Simulation summary

amorphous HfO2 with 6.7 OH per 100 Å² of surface, tetrakis(dimethylamido)hafnium adsorbed on a full inhibitor layer of CF3COOH (bound by CF3COOH + OH* → C2O2F3* + H2O; 4.2 per nm²), less one molecule per cell,, surface cell area 1.19 nm², p = 10 Pa / transition-state theory on rev-vdW-DF2//r2SCAN+rVV10 (remark: not checked against measurements; one patch of a glass that a learned potential made; with estimated vibrations) / base-10 logarithm of the equilibrium fractional coverage of the intact adsorbate at 250 °C, without reactions -9.2
hydroxylated monoclinic ZrO2(-111), with 4.5 bridging OH per nm², HfCl4 adsorbed on a full inhibitor layer of butanethiol (bound by BuSH + OH* → C4H9S* + H2O; 3.0 per nm²), less one molecule per cell,, 1.33 nm² cell, gas at 10 Pa / transition-state theory on HSE06-D3(BJ)//r2SCAN+rVV10 (remark: not checked against measurements; with estimated vibrations) / base-10 logarithm of the equilibrium fractional coverage of the intact adsorbate at 250 °C, without reactions 0.0
methyl-modified amorphous SiO2 (SiOCH surrogate, 2.8 Si-CH3 and 1.4 OH groups/nm²) with O-H* converted to O-MoOF3* by MoOF4 through HF elimination, H2 adsorbed, surface cell area 1.45 nm², p = 10 Pa / transition-state theory on optB88-vdW//r2SCAN+rVV10 (remark: not checked against measurements; one patch of a glass that a learned potential made; the reference surface relaxed to a lower form; the slab may have a lower form) / base-10 logarithm of the equilibrium fractional coverage of the intact adsorbate at 250 °C, without reactions -8.5
Cu(111) (clean surface), bis(cyclopentadienyl)cobalt adsorbed on a full inhibitor layer of butanethiol (bound by BuSH → C4H9S* + ½ H2; 6.1 per nm²), less one molecule per cell,, surface cell area 1.48 nm², p = 10 Pa / transition-state theory on r2SCAN+rVV10 (remark: not checked against measurements; with estimated vibrations) / base-10 logarithm of the equilibrium fractional coverage of the intact adsorbate at 250 °C, without reactions -7.4
bare W(110), HfCl4 adsorbed on a full inhibitor layer of 1-hexyne (bound by BuCCH → C6H9* + ½ H2; 5.4 per nm²), 1.48 nm² cell, gas at 10 Pa / transition-state theory on r2SCAN+rVV10 (remark: not checked against measurements; with estimated vibrations) / base-10 logarithm of the equilibrium fractional coverage of the intact adsorbate at 250 °C, without reactions -9.2
NH2/NH-terminated amorphous Si3N4 (4.3 NH2/nm², 4.3 NH/nm²), Mo(CO)6 adsorbed on a full inhibitor layer of HCOOH (bound by HCOOH + NH2* → CHO2* + NH3; 4.3 per nm²), surface cell area 1.16 nm², p = 10 Pa / transition-state theory on ωB97M-V//r2SCAN+rVV10 (remark: not checked against measurements; one patch of a glass that a learned potential made; the slab has a lower form; with estimated vibrations) / base-10 logarithm of the equilibrium fractional coverage of the intact adsorbate at 250 °C, without reactions -7.4
clean TiN(100), MoOCl4 adsorbed on a full inhibitor layer of pyridine (bound by pyridine → C5H4N* + ½ H2; 4.5 per nm²), surface cell area 1.78 nm², p = 10 Pa / transition-state theory on rev-vdW-DF2//r2SCAN+rVV10 (remark: not checked against measurements; each molecule is taken to wait as the bound ion; the adsorbed precursor is ionized, so this holds only at about one per cell; with estimated vibrations) / base-10 logarithm of the equilibrium fractional coverage of the intact adsorbate at 400 °C, without reactions 0.0
Ru(0001) (clean surface), HfCl4 adsorbed on a full inhibitor layer of butanoic acid (bound by nPrCOOH → C4H7O2* + ½ H2; 6.3 per nm²), less one molecule per cell,, surface cell area 1.57 nm², p = 10 Pa / transition-state theory on rev-vdW-DF2//r2SCAN+rVV10 (remark: not checked against measurements; with estimated vibrations) / base-10 logarithm of the equilibrium fractional coverage of the intact adsorbate at 250 °C, without reactions -10.6
bare Ge(100), with buckled dimers (p(2×2)), SiHCl3 adsorbed, 1.28 nm² cell, gas at 10 Pa / transition-state theory on rev-vdW-DF2//r2SCAN+rVV10 (remark: this method missed its lab check on desorption) / base-10 logarithm of the equilibrium fractional coverage of the intact adsorbate at 250 °C, without reactions -8.8
amorphous Al2O3 with 7.2 OH per 100 Å² of surface, GeH4 adsorbed, surface cell area 1.11 nm², p = 10 Pa / transition-state theory on optB88-vdW//r2SCAN+rVV10 (remark: not checked against measurements; includes a surface proton's move; one patch of a glass that a learned potential made; the slab has a lower form) / base-10 logarithm of the equilibrium fractional coverage of the intact adsorbate at 250 °C, without reactions -7.0
Mo(110) (clean surface), MoCl5 adsorbed on a full inhibitor layer of N,N-dimethylaniline (bound by PhNMe2 → C8H10N* + ½ H2; 2.0 per nm²), surface cell area 1.54 nm², p = 10 Pa / transition-state theory on optB88-vdW//r2SCAN+rVV10 (remark: not checked against measurements; with estimated vibrations) / base-10 logarithm of the equilibrium fractional coverage of the intact adsorbate at 400 °C, without reactions 0.0
amorphous TiO2 with 4.1 OH per nm², MoO2Cl2 adsorbed on a full inhibitor layer of ethanol (bound by EtOH + OH* → C2H5O* + H2O; 4.1 per nm²), less one molecule per cell,, 1.46 nm² cell, gas at 10 Pa / transition-state theory on rev-vdW-DF2//r2SCAN+rVV10 (remark: not checked against measurements; one patch of a glass that a learned potential made; with estimated vibrations) / base-10 logarithm of the equilibrium fractional coverage of the intact adsorbate at 400 °C, without reactions -4.9